First-principles data

Within DFT (r2SCAN), CrS2Tl (R3m) is found to have a shortest Cr–S distance of 2.43 Å and a shortest Tl–S distance of 3.19 Å.